Simulation summary

At the SevenNet-l3i5 (machine-learned potential) level, a neutral calcium antisite on the magnesium site (Ca_Mg) in Bi3 Ca1 Mg3 in R-3 (28-site supercell, all Δμ = 0 relative to the elemental phases) shows a ΔEf of -0.59 eV.

According to r2SCAN+SOC, a neutral hydrogen interstitial defect (H_i) in Ge2 Nb5 Sb1 in I4/mcm (32-site supercell, all Δμ = 0 relative to the elemental phases) (remark: doubtful: it includes the strain energy of another functional's geometry) has a ΔEf of -0.45 eV.

At the HSE level, a neutral indium antisite on the arsenic site (In_As) in As2 In3 Sb1 in P-3m1 (24-site supercell, all Δμ = 0 relative to the elemental phases) (remark: doubtful: it includes the strain energy of another functional's geometry) shows a ΔEf of 0.78 eV.

According to HSE, a neutral arsenic antisite on the nitrogen site (As_N) in As1 Ca1 Mn2 N1 in Cmcm (30-site supercell, all Δμ = 0 relative to the elemental phases) (remark: doubtful: it includes the strain energy of another functional's geometry) has a ΔEf of 1.49 eV.

At the BEEF-vdW level, a neutral scandium antisite on the gold site (Sc_Au) in Au2 Cu1 Sc3 Zn3 in P31m (27-site supercell, all Δμ = 0 relative to the elemental phases) (remark: doubtful: it includes the strain energy of another functional's geometry) shows a ΔEf of 2.67 eV.

At the rVV10 level, a neutral N vacancy (site 5 of 6) in Ga3AlB4N8 in Cm (32-atom cell, from the pure elements) shows a ΔEf of 2.20 eV.

According to r2SCAN+D3(BJ), a neutral silicon vacancy defect (Vac_Si) (site 4 of 6) in C7 Ge1 Si8 in Pmm2 (32-site supercell, all Δμ = 0 relative to the elemental phases) has a ΔEf of 6.03 eV.

According to r2SCAN+rVV10, a neutral molybdenum antisite on the niobium site (Mo_Nb) (site 2 of 2) in Mo1 Nb2 S8 Zr1 in P3m1 (36-site supercell, all Δμ = 0 relative to the elemental phases) (remark: doubtful) has a ΔEf of 0.97 eV.